HISS run on dangling bond on a Si atom back-bonded to three Si, near the interface between SiO₂ and Si-strained Si₀.₇₅Ge₀.₂₅(001), 0.8 Å into the Si0.75Ge0.25 from interface 2, total charge +1, reaction: Si-H → H in one of that atom's back bonds (remark: one path at one site in one model; the same calculation in HSE06 missed its lab check) finished: saddle-point energy vs. neutral passivated site plus a hole at EV of Si₀.₇₅Ge₀.₂₅ = 1.85 eV